formula  case  theory  remark  activation barrier from the adsorbed reactant [eV]
reaction Rh(acac)(cod)* → Rh(cod)* + acac* on Rh(111) precovered with 5.1 O per nm²  1.57 nm² cell, acac: acetylacetonate, cod: 1,5-cyclooctadiene  RPBE//rev-vdW-DF2  DFT didn't follow the whole path; the reactant is unbound in this method, so this means little  0.07
the reaction Ru(acac)3* → Ru(CH3C(O)CHC(CH2)O)(acac)2* + H* on Ru(0001) precovered with 15.7 Si per nm²  1.59 nm² cell, acac: acetylacetonate  RPBE//rev-vdW-DF2  the search may have missed a lower arrangement of the layer; the reactant is unbound in this method, so this means little  0.83